Simulation summary

| Formula | Case | Theory | Remark | net number of Mo atoms deposited per unit area per cycle at 400 °C [atoms/nm²] |
|---|---|---|---|---|
| two-step molybdenum thermal ALD on a Mo(110) substrate with a MoI4–AlH3(N(CH3)3) pulse sequence | doses: 10 Pa for 2 s then 100 Pa for 10 s, with 5 s purges | a mean-field microkinetic model on optB88-vdW//rev-vdW-DF2 (worse than guessing on published processes) | this model missed its lab check; some by-products' volatility is assumed; saturation is unsure, as dense layers rebuild the surface; unlimited, CVD-like growth from an endless supply of gas, off the film's composition, with solid C favoured; the co-reactant alone keeps depositing its own metal | 45 |